Calculated properties

crystal, case, functional, Wiberg bond order from Ru to the ligand's phenolic O, lowest Wiberg bond order from Ru to water, highest Wiberg bond order from Ru to water
aqueous [Ru(C6H4O2)(H2O)4] complex, "octahedral, singlet, ligand bound by 2 phenolic O; ligand, in any protonation state: catecholate", ωB97M-V/SMD//B3LYP-D4 with no outer waters, 0.42, 0.23, 0.28